Formula & Symmetry & System & Theory & Remark & Result & lab value \\
\hline
cubic antiperovskite Ba$_3$SnN & - & - & r2SCAN+SOC & - & mean density of states in a window of roughly ±0.4 eV centred on E$_F$ 1.121 states/eV per atom & - \\
cubic Ca2Sn & Fm-3m & (110) surface, 10.6 Å film & hybrid DFT (HSE06) & - & calculated lowest direct bandgap 1.037 eV & bulk Ca2Sn (Pnma): band gap 0.9 eV (298 K) \\
Sn5SSe4 & I4/mmm & (100) surface, 8.4 Å film & DFT-LDA & - & E$_{vac}$ − E$_{VBM}$ 4.79 eV & - \\
tetragonal La2 Pd1 Rh2 (100) & P4/mbm, no. 127 & 7.4 Å slab & HISS & doubtful: it includes the strain energy of another functional's geometry & E$_{surf}$ 1.14 J/m^2 & - \\
orthorhombic Sb1 Zr1 (010) & Cmcm, no. 63 & 5.2 Å slab & DFT-LDA & - & calculated band gap E$_g$ 0.00 eV & - \\
orthorhombic Al1 In1 N2 (010) & Pna2$_1$, no. 33 & 10.0 Å slab & DFT (r2SCAN) & - & EA 4.02 eV & - \\
tetragonal Cd4 S3 Se1 & P$\bar{4}$m2, no. 115 & neutral selenium vacancy, 32-atom simulation cell, with respect to the elemental phases & PET-OMat-S (machine-learned potential) & - & energy of formation 2.69 eV & - \\
alpha-UO3 & P-3m1 & (10-10) surface, 13.0 Å film & SevenNet-0 (machine-learned potential) & - & E$_{surf}$ 0.39 J/m^2 & - \\